DFT results

[HSEsol] Ca2Rh3Zn in R-3m: DOS near E_F (about ±0.2 eV) = 0.361 states/eV per atom